{"compound": "YRu2IrC", "space_group": "P4/mmm", "method": "r2SCAN meta-GGA", "dNN(Ir–C) [Å]": 2.05, "dNN(Ru–C) [Å]": 2.09, "dNN(Y–Ru) [Å]": 2.92}